According to DFT (LDA), the (001) surface of Co2Cu3 (space group Immm) (18.9 Å film) has a work function Φ of 4.1 eV.

According to DFT-PBEsol, the (110) surface of L10 PtFe (space group P4/mmm) (3.8 Å film) has a net magnetization of 1.8 μB per atom.

At the optB88-vdW level, the neutral point defect Nb_Ta in Nb2TaCN2 (space group P-6m2) (+1.5% biaxial epitaxial strain on (0001) (ordered-phase indexing), 24-atom simulation cell) shows an average DOS within approximately ±0.4 eV of the Fermi level of 0.399 states/eV per atom.

At the DFT (r2SCAN) level, the (001) facet of VCa2N3 (space group C2/c) (5.7 Å thick layer) shows a specific surface energy of 1.2 J m-2.